[r2SCAN+rVV10] a shorted capacitor of wurtzite AlN (0001) between V-ended VN(111) electrodes, 8 cation planes thick, rock-salt VN strained to fit the film, abrupt single-domain model, at the interface that the polarization points away from (remark: not checked against measurements; the electrode is strained by up to 5.6%; an electrode reconstructed): areal density of contacts from the film's N to the electrode's V = 24.0 per nm², shortest length of contacts from the film's N to the electrode's V = 2.05 Å, mean length of contacts from the film's N to the electrode's V = 2.28 Å, areal density of contacts from the film's Al to the electrode's V = 29.2 per nm², shortest length of contacts from the film's Al to the electrode's V = 2.62 Å, mean length of contacts from the film's Al to the electrode's V = 2.91 Å